Within MS2, WRu2Pd (P4/mmm, #123) is found to have a formation energy of -0.03 eV per atom.
Cs2PbCl4Br2 (I4/mmm, #139) was studied in DFT (PBEsol), where its bulk modulus equals 11 GPa.
NaLi2SbBr6 (R-3, #148) (keeping the NaLi2AsBr6 lattice) was studied in DFT (PBEsol) (remark: without LO-TO splitting), where its highest zone-center phonon equals 293 cm⁻¹.
Cd4Hg2STe5 (P3m1, #156) (biaxially strained by +1% in the (0001) plane) was studied in Stillinger-Weber (force field), where its lowest optical phonon at the zone centre (negative if imaginary) equals 23.28 cm⁻¹.